First-principles data

cubic Cl6 Fr2 In1 Tl1 (Fm-3m, no. 225) by r²SCAN → theoretical density 4.703 g cm⁻³, average nearest-neighbor distance ⟨d$_{NN}$⟩ 2.863 Å, length of lattice vector a 11.14 Å, mean first-shell distance ⟨R⟩ for the Cl site 2.529 Å
tetragonal Cu2 Rh1 W1 (P4/mmm, no. 123) by r²SCAN → theoretical density 12.94 g cm⁻³, average nearest-neighbor distance ⟨d$_{NN}$⟩ 2.607 Å, length of lattice vector a 3.686 Å, cell length c 3.908 Å, W-site bond length averaged over the 12 nearest neighbours 2.660 Å
WIrO4 (Cmmm) by r²SCAN → theoretical density 11.05 g cm⁻³, average nearest-neighbor distance ⟨d$_{NN}$⟩ 1.966 Å, length of lattice vector a 6.534 Å, lattice parameter b 6.692 Å, cell length c 3.024 Å, W-site bond length averaged over the 6 nearest neighbours 1.979 Å
rock-salt NaF (Fm-3m) by PBEsol → theoretical density 2.782 g cm⁻³, average nearest-neighbor distance ⟨d$_{NN}$⟩ 2.323 Å, length of lattice vector a 4.646 Å, F-site bond length averaged over the 6 nearest neighbours 2.323 Å [expt.: density 2.79 g/cm³ (villiaumite, cubic), a = 4.614 Å (halite type)]
BaAgCu (P-6m2) by r²SCAN → theoretical density 6.278 g cm⁻³, average nearest-neighbor distance ⟨d$_{NN}$⟩ 2.933 Å, length of lattice vector a 4.622 Å, cell length c 4.414 Å, Ag-site bond length averaged over the 3 nearest neighbours 2.668 Å
trigonal Br3 K2 Rb1 (P-3m1, no. 164) by HSE06 → theoretical density 2.877 g cm⁻³, average nearest-neighbor distance ⟨d$_{NN}$⟩ 3.368 Å, length of lattice vector a 4.787 Å, cell length c 11.73 Å, Br-site bond length averaged over the 6 nearest neighbours 3.386 Å
tetragonal Ag1 Rh4 Ti5 (P4/mmm, no. 123) by r²SCAN → theoretical density 8.288 g cm⁻³, average nearest-neighbor distance ⟨d$_{NN}$⟩ 2.688 Å, length of lattice vector a 2.944 Å, cell length c 17.54 Å, Ag-site bond length averaged over the 8 nearest neighbours 2.894 Å
tetragonal C2 Ta3 (P4/mbm, no. 127) by r²SCAN → theoretical density 15.65 g cm⁻³, average nearest-neighbor distance ⟨d$_{NN}$⟩ 2.315 Å, length of lattice vector a 6.184 Å, cell length c 3.146 Å, average bond length from Ta to its 4 closest atoms 2.374 Å
trigonal F2 Hf1 N2 O6 (P-3m1, no. 164) by HSE06+D3 → theoretical density 4.314 g cm⁻³, average nearest-neighbor distance ⟨d$_{NN}$⟩ 1.397 Å, length of lattice vector a 5.029 Å, N-site bond length averaged over the 4 nearest neighbours 1.343 Å
monoclinic La2 O6 Pb1 Ti1 (P2$_{1}$/c, no. 14) by HSE06 → theoretical density 7.149 g cm⁻³, average nearest-neighbor distance ⟨d$_{NN}$⟩ 2.097 Å, length of lattice vector a 5.689 Å, lattice parameter b 6.133 Å, cell length c 10.08 Å, lattice angle β of the conventional cell 123.8 deg
rhombohedral Al4 In3 Sb7 (R3m, no. 160) by HSE06 → theoretical density 4.883 g cm⁻³, average nearest-neighbor distance ⟨d$_{NN}$⟩ 2.702 Å, length of lattice vector a 4.474 Å, cell length c 76.80 Å, Sb-site bond length averaged over the 4 nearest neighbours 2.742 Å
tetragonal Ga1 Rh3 (I4/mmm, no. 139) by r²SCAN → theoretical density 11.43 g cm⁻³, average nearest-neighbor distance ⟨d$_{NN}$⟩ 2.673 Å, length of lattice vector a 3.849 Å, cell length c 7.420 Å, Ga-site bond length averaged over the 12 nearest neighbours 2.689 Å
In3GaAs2P2 (Pmm2) by HSE06 → theoretical density 5.075 g cm⁻³, average nearest-neighbor distance ⟨d$_{NN}$⟩ 2.499 Å, length of lattice vector a 4.168 Å, lattice parameter b 8.324 Å, cell length c 5.903 Å, average bond length from P to its 4 closest atoms 2.525 Å
CuAu3I4 (P-43m) by r²SCAN → theoretical density 7.535 g cm⁻³, average nearest-neighbor distance ⟨d$_{NN}$⟩ 2.682 Å, length of lattice vector a 6.350 Å, average bond length from Cu to its 4 closest atoms 2.613 Å, average bond length from Au to its 4 closest atoms 2.798 Å
tetragonal Au2 Fe1 Sb1 (I4/mmm, no. 139) by PBEsol (remark: not the ground state) → theoretical density 13.68 g cm⁻³, average nearest-neighbor distance ⟨d$_{NN}$⟩ 2.815 Å, length of lattice vector a 3.981 Å, cell length c 8.758 Å, Au-site bond length averaged over the 12 nearest neighbours 2.911 Å
LaAu2Pt3 (Cmmm) by r²SCAN → theoretical density 15.77 g cm⁻³, average nearest-neighbor distance ⟨d$_{NN}$⟩ 2.784 Å, length of lattice vector a 5.493 Å, lattice parameter b 9.471 Å, cell length c 4.526 Å, Au-site bond length averaged over the 8 nearest neighbours 2.767 Å
tetragonal Al2 Zn1 Zr3 (P4/mmm, no. 123) by r²SCAN → theoretical density 5.750 g cm⁻³, average nearest-neighbor distance ⟨d$_{NN}$⟩ 2.958 Å, length of lattice vector a 3.038 Å, cell length c 12.30 Å, Zr-site bond length averaged over the 14 nearest neighbours 3.150 Å
orthorhombic Cu1 Rh2 V1 (Ama2, no. 40) by r²SCAN → theoretical density 10.25 g cm⁻³, average nearest-neighbor distance ⟨d$_{NN}$⟩ 2.515 Å, length of lattice vector a 4.283 Å, lattice parameter b 9.412 Å, cell length c 5.148 Å, Cu-site bond length averaged over the 12 nearest neighbours 2.631 Å
monoclinic Br3 Cl3 Cs2 Pb2 (Cm, no. 8) by HSE06 → theoretical density 4.542 g cm⁻³, average nearest-neighbor distance ⟨d$_{NN}$⟩ 3.072 Å, length of lattice vector a 15.04 Å, lattice parameter b 4.451 Å, cell length c 11.21 Å, lattice angle β of the conventional cell 90.25 deg
Lu6P3TeSe2 (C2/m) by r²SCAN → theoretical density 8.809 g cm⁻³, average nearest-neighbor distance ⟨d$_{NN}$⟩ 2.738 Å, length of lattice vector a 6.850 Å, lattice parameter b 11.86 Å, cell length c 7.009 Å, lattice angle β of the conventional cell 109.0 deg
rhombohedral Be2 Cd2 Te5 Zn1 (R3m, no. 160) by HSE06 → theoretical density 5.481 g cm⁻³, average nearest-neighbor distance ⟨d$_{NN}$⟩ 2.567 Å, length of lattice vector a 4.302 Å, cell length c 53.66 Å, Be-site bond length averaged over the 4 nearest neighbours 2.544 Å
Mn2PtB2 (Cmmm) by r²SCAN → theoretical density 10.33 g cm⁻³, average nearest-neighbor distance ⟨d$_{NN}$⟩ 2.069 Å, length of lattice vector a 2.962 Å, lattice parameter b 10.99 Å, cell length c 3.226 Å, Pt-site bond length averaged over the 2 nearest neighbours 2.270 Å
trigonal Cu3 Ir4 Si2 (P-3m1, no. 164) by r²SCAN → theoretical density 14.77 g cm⁻³, average nearest-neighbor distance ⟨d$_{NN}$⟩ 2.454 Å, length of lattice vector a 4.098 Å, cell length c 7.854 Å, Si-site bond length averaged over the 8 nearest neighbours 2.495 Å
tetragonal Al1 In2 P1 Sb2 (I-4m2, no. 119) by r²SCAN → theoretical density 4.908 g cm⁻³, average nearest-neighbor distance ⟨d$_{NN}$⟩ 2.638 Å, length of lattice vector a 4.388 Å, cell length c 18.67 Å, Al-site bond length averaged over the 4 nearest neighbours 2.670 Å
monoclinic Hf1 Ta4 (C2/m, no. 12) by PBEsol → theoretical density 16.37 g cm⁻³, average nearest-neighbor distance ⟨d$_{NN}$⟩ 2.831 Å, length of lattice vector a 13.71 Å, lattice parameter b 4.667 Å, cell length c 2.882 Å, lattice angle β of the conventional cell 97.13 deg
cubic Cd1 Cu1 Pd2 (Fm-3m, no. 225) by r²SCAN → theoretical density 10.69 g cm⁻³, average nearest-neighbor distance ⟨d$_{NN}$⟩ 2.697 Å, length of lattice vector a 6.229 Å, Cd-site bond length averaged over the 8 nearest neighbours 2.697 Å
hexagonal Ca1 Pt5 (P6/mmm, no. 191) by PBEsol → theoretical density 15.78 g cm⁻³, average nearest-neighbor distance ⟨d$_{NN}$⟩ 2.729 Å, length of lattice vector a 5.310 Å, cell length c 4.376 Å, Ca-site bond length averaged over the 18 nearest neighbours 3.316 Å [expt.: a = 5.322, c = 4.368 Å (Cu5Ca type)]
rhombohedral Cd2 S1 Te1 (R-3m, no. 166) by r²SCAN → theoretical density 6.636 g cm⁻³, average nearest-neighbor distance ⟨d$_{NN}$⟩ 2.860 Å, length of lattice vector a 4.070 Å, cell length c 40.24 Å, Cd-site bond length averaged over the 6 nearest neighbours 2.890 Å
cubic Hg1 Se4 Zn3 (P-43m, no. 215) by r²SCAN → theoretical density 6.090 g cm⁻³, average nearest-neighbor distance ⟨d$_{NN}$⟩ 2.489 Å, length of lattice vector a 5.792 Å, Se-site bond length averaged over the 4 nearest neighbours 2.510 Å
monoclinic O16 Se3 Te5 (Pm, no. 6) by r²SCAN+D3(BJ) → theoretical density 5.088 g cm⁻³, average nearest-neighbor distance ⟨d$_{NN}$⟩ 1.782 Å, lattice parameter b 5.243 Å, cell length c 8.612 Å, lattice angle β of the conventional cell 90.55 deg, average bond length from Se to its 3 closest atoms 1.734 Å
rhombohedral In2 N5 Sc2 Y1 (R-3m, no. 166) by r²SCAN → theoretical density 6.348 g cm⁻³, average nearest-neighbor distance ⟨d$_{NN}$⟩ 2.303 Å, length of lattice vector a 3.293 Å, cell length c 39.99 Å, Y-site bond length averaged over the 6 nearest neighbours 2.387 Å
orthorhombic B1 In1 N1 P1 (Pmc2$_{1}$, no. 26) by r²SCAN → theoretical density 5.130 g cm⁻³, average nearest-neighbor distance ⟨d$_{NN}$⟩ 1.847 Å, length of lattice vector a 3.399 Å, lattice parameter b 6.230 Å, cell length c 5.216 Å, In-site bond length averaged over the 2 nearest neighbours 2.210 Å